formula; symmetry; system; functional; remark; result
SrPbTi2O6; Amm2, #38; -; DFT-r2SCAN; -; bulk elastic modulus 105 GPa
Mg4NiRh; I422; -; r²SCAN+rVV10; -; formation energy per atom -0.23 eV/atom
Ce3Zn4Si4; Immm, #71; -; DFT-r2SCAN; -; formation energy per atom -0.60 eV/atom
Ba2ZnS3; Pnma, #62; -; DD-RSH-CAM with spin-orbit coupling; -; calculated excess of the smallest direct bandgap over the fundamental bandgap at the DD-RSH-CAM level 0.00 eV
cadmium orthosilicate (Cd2SiO4); Pnma, #62; (210) surface; DFT-r2SCAN; -; specific surface energy 0.69 J/m^2
CaTe2O5; P21/c, #14; -; DD-r²SCANH with spin-orbit coupling; -; calculated electronic band gap 5.95 eV
BaBS3; P21/c; -; DFT-HSE06; -; calculated electronic band gap 3.70 eV
Sr6YAl(BO3)6; R-3, #148; -; DFT-r2SCAN; -; net magnetic moment μ 0.00 Bohr magnetons per atom
Hf2MoIn; P4/mmm, #123; -; DFT-r2SCAN; -; formation energy of the most stable exchange antisite pair 1.22 eV
Ba3V2O8; R-3m; -; r²SCAN+rVV10, quasi-harmonic to first order; -; "mean linear thermal expansion coefficient at 300 K from r2SCAN 13.8 ppm/K; r2SCAN average linear TEC in the range 300–1000 K 14.7 ppm/K; thermodynamic Gruneisen parameter γth at T = 300 K from the r2SCAN meta-GGA 1.62; r2SCAN thermal pressure coefficient at 300 K 3.33 MPa/K"
Dy3SnSe2; Immm; -; r²SCAN+rVV10; -; volume per atom 25.5 A^3/atom
MgV2Ru3; P-3m1, #164; neutral vanadium vacancy defect (Va_V); DFT-r2SCAN; -; vacancy-induced change in total magnetic moment 0.00 μ_B
Cu2SiO3; P212121; -; DFT-r2SCAN; -; formation energy per atom -1.60 eV/atom
Tl3TaSe2S2; Fmm2, #42; -; HSE06+D3; -; calculated electronic band gap 2.39 eV
Bi5O2S5; C2/m, #12; (201) surface; DFT-r2SCAN; perhaps lowered by a distortion; specific surface energy 0.20 J/m^2
Ti5N2; C2/c, #15; (510) surface; DFT-r2SCAN; -; specific surface energy 2.28 J/m^2